r2SCAN+rVV10 predicts that a (10-11) slab of BaGe3 (P63/mmc) has an electron work function of 3.63 eV.
DFT-HSE06 gives Hf3TiO2(AsO4)4 (Cm) a calculated minimum direct energy gap of 5.20 eV and a calculated band gap in the presence of spin-orbit coupling of 5.08 eV.